Simulation summary

Ba2MgF6 in I4/mmm, +1.5% shear strain between [001] and [100] by PBEsol -> E(ε) − E(0) 0.370 meV per atom, stress in shear 0.546 GPa